InGaZnO4 (amorphous, quench rate = 270 K/ps), In atom (bonded to 5 O; to 6 O without the defect; 2.55 Å from the defect) at an O vacancy (charge +2; the missing O was bonded to 2 In and 1 Ga; nearest metals In at 2.6 Å, In at 2.6 Å, Zn at 2.8 Å, In at 2.9 Å and Ga at 3.1 Å) by HSE06 on r2SCAN geometries (remark: such values missed their lab check, which had only other elements; a learned potential made the glass) => C_Q (e²qQ/h) of ¹¹⁵In 292 MHz